{"compound": "ZrTi7C2N2", "space_group": "Imm2", "method": "LAK", "remark": "doubtful: it includes the strain energy of another functional's geometry", "alloy formation enthalpy from the Cmmm parent compounds Zr4CN and Ti4CN [meV per atom]": 24.61}
{"compound": "Zr2Ti2CN", "space_group": "No. 65", "method": "DFT-LDA", "remark": "doubtful: it includes the strain energy of another functional's geometry", "alloy formation enthalpy from the Cmmm parent compounds Zr4CN and Ti4CN [meV per atom]": 3.833}